Computed values

Within HSE06+D3(BJ), interstitial H near the interface of amorphous Al2O3 on SnO(001) (5.3 Å into the SnO from interface 2, bonded to 1 O at charge +1, bonded to 2 Sn at charge -1) (remark: one site in one model; this method missed its lab check) is found to have a U_eff = E(q+1) + E(q−1) − 2E(q) at q = 0 of -0.61 eV.

the reaction Rh(Cp)* → Rh* + (Cp)* on Rh(100) was studied in r2SCAN+rVV10//rev-vdW-DF2 (remark: the same calculation in rev-vdW-DF2 missed its lab check), where its forward barrier Ea,fwd, referenced to the adsorbed reactant equals 0.53 eV.

Within harmonic transition-state theory on optB88-vdW//rev-vdW-DF2, the reaction Al(N(CH3)2)(EtCp)* → Al(N(CH3)2)* + (EtCp)* on Al-terminated NiAl(100) (remark: the same calculation in rev-vdW-DF2 missed its lab check on barriers; an adsorbate's ring lies on the surface, and has nearly left its metal; the barrier may be far too high, as the top wasn't joined to the reactant; no saddle, as the path falls straight to the products) is found to have a 200 °C forward rate constant, log10(k/s⁻¹) of 5.0, a 300 °C forward rate constant, log10(k/s⁻¹) of 6.7 and a 400 °C forward rate constant, log10(k/s⁻¹) of 7.8.

Within ωB97X-D3(BJ), the transition state of the gas-phase protolysis Ti(CH3CH(CH3)O)4 + N2H4 → Ti(CH3CH(CH3)O)3(NH2NH) + CH3CH(CH3)OH (on the singlet surface) is found to have a H-O distance (forming bond) of 1.20 Å and a BO_Mayer(H–O) of the forming bond of 0.48.

Within r2SCAN + one-dimensional multiphonon theory with HSE06 coupling, the (B_{Si} + P_{Si}) complex in low quartz (SiO2) (total magnetic moment 1 μB for q = -1 and 0 μB for q = -2, metastable configuration at q = -2) (remark: one charge is never the lowest (negative U); the pair isn't bound at some charges; the repulsion is overstated; such values missed their lab check badly, and real capture can be far faster) is found to have an electron-capture cross section of the -1 charge state at 300 K, direct multiphonon process of 5.4e-21 cm².

O diffusion along the coincidence interface of Ir(111) with N-terminated wurtzite AlN(000-1) (lattices matched 4:3 by surface cells, in-plane rotation 30°, AlN lattice strained to fit by 1% and 1%) was studied in PBEsol (remark: the same calculation in r2SCAN missed its lab check; an idealized interface; metastable, as the host can rebuild around the defect), where its interstitial O Em ∥ [-101] equals 0.81 eV and its interstitial O Em ∥ [1-21] equals 0.81 eV.

Within PBEsol, antipolar orthorhombic (Pbca) Hf0.5Zr0.5O2 with Mg on 6.25% of the cation sites and W on 6.25% of the cation sites (stress-free, one quasi-random Hf14Zr14Mg2W2O64 cell) (remark: not checked against measurements) is found to have a relative energy with respect to the ferroelectric Pca2_1 phase of -8.6 meV per formula unit.

Within HSE06, the (Be_{Ga} + Zr_{Ga}) complex in beta-Ga2O3 (No. 12) (charge +1, spin 1/2, on the Ga site with 4 O at a mean 1.84 Å and the Ga site with 6 O at a mean 2.00 Å, about C1 symmetry, nucleus: Be with 4 O at 1.60 to 1.87 Å, part of the defect, 1.87 Å from the atom with the most spin) is found to have a PAW-sphere p spin population of the atom of -0.005 electrons.

Within a mean-field microkinetic model on rev-vdW-DF2 (worse than guessing on published processes), Ir thermal ALD (CpIr(CH2CHCHCH2)/purge/O2/purge) on Ir(100) (doses: 10 Pa for 2 s then 100 Pa for 10 s, with 5 s purges) (remark: this model missed its lab check; depends on steps whose barriers are unknown; the model has no sink for the precursor's carbon, so any that stays limits growth; self-limited growth, with solid IrO2 favoured) is found to have a net Ir growth per cycle at 100 °C of 1.5 atoms/nm².

the first-order saddle point on the gas-phase protolysis pathway from Ta(CH3)Cl2I2 + HI to TaCl2I3 + CH4 (on the singlet surface) was studied in ωB97X-D3(BJ), where its breaking Ta–C bond length equals 2.23 Å, its Mayer bond order of the breaking Ta–C bond equals 0.94, its breaking H–I bond length equals 1.67 Å, its Mayer bond order of the breaking H–I bond equals 0.76, its Ta-I distance (forming bond) equals 3.21 Å and its BO_Mayer(Ta–I) of the forming bond equals 0.38.

a rutile TiO2 supercell (16 formula units) with 1 Sc and 1 P substituting for Ti atoms (lowest-energy configuration found, zero stress, Fmm2, ideal rutile axes a ≤ b, single domain at 0 K, clamped strain) was studied in r2SCAN+rVV10 with PBEsol's Born charges and ε∞ (remark: this method missed its lab check; a very soft mode makes the permittivity uncertain along one axis; functionals disagree on whether it's polar; the cell is polar, so this may be a frozen ferroelectric's response; undoped rutile TiO2 comes out much too soft), where its avg. static dielectric constant κ equals 357, its total (electronic + ionic) dielectric constant along a equals 228, its zero-frequency dielectric constant for E ∥ b equals 228 and its static relative permittivity along the c axis equals 610.

Within HSE06 at r2SCAN's lattice, the (B_{Mg} + V_{O}) complex in Mg1 O1 (charge 0, Cs symmetry, local vibrational mode: the highest of 2) (remark: its lab check passed, but had no case like this) is found to have a harmonic vibrational frequency of 813 cm^-1.